Calculated properties

Compound  System  Method  Remark  Result
non-crystalline Si3N4 with 4.3 surface NH2 and 4.3 surface NH per square nanometer  MoO2Cl2 adsorbed on a full inhibitor layer of butyltrihydroxysilane (bound by Si(nBu)(OH)3 + NH2* → SiC4H11O3* + NH3; 3.4 per nm²), lateral cell area 1.16 nm², under 10 Pa of gas  transition-state theory on optB88-vdW//r²SCAN+rVV10  not checked against measurements; one patch of a glass that a learned potential made; the slab has a lower form; with estimated vibrations  log10 of the equilibrium fractional coverage by the intact molecule, ignoring reactions (400 °C) -9.5
alpha-cristobalite SiO2(101) with 4.9 surface hydroxyls per nm² present as single silanols  MoOCl4 adsorbed, lateral cell area 1.63 nm², under 10 Pa of gas  transition-state theory on ωB97M-V//r²SCAN+rVV10  not checked against measurements  log10 of the equilibrium fractional coverage by the intact molecule, ignoring reactions (250 °C) -4.9